First-principles data

compound & space group & system & functional & remark & result & experiment \\
\hline
Ba2CdC3N6 & C2/m, monoclinic & - & DD-RSH-CAM & - & calculated bandgap 5.0 eV & - \\
scandium(III) sulfide & Fddd, orthorhombic & - & vdW-DF2 & - & calculated bandgap 1.1 eV & band gap 2.8 eV \\
Sc3CoAl3Ge2 & P-62m, hexagonal & +1.5% biaxial strain in the (10-10) plane & PBEsol & without LO-TO splitting & highest phonon wavenumber at q = 0 (without LO–TO splitting) 384 cm^-1 & - \\
Mg2CaBN3 & P63/mmc, hexagonal & -1.5% biaxial strain in the (0001) plane & SOGGA & - & volume 14 Å³/atom & - \\
SnPt2S4Se2 & P3m1, trigonal & - & optB88-vdW & - & CBM effective mass 0.51 m₀ & - \\
Sc3As2S & Immm, orthorhombic & - & N12-SX & - & calculated bandgap 0.0 eV & - \\
SiSn & Fmmm, orthorhombic & +1.6% biaxial strain in the (010) plane, other dimensions held & SevenNet-l3i5 (machine-learned potential) & - & elastic strain energy 6.311 meV atom⁻¹; direction-averaged in-plane stress σip (positive for tension) 2.095 GPa & - \\
ZrTiAg & I4mm, tetragonal & - & EAM (force field) & - & volume 20 Å³/atom & - \\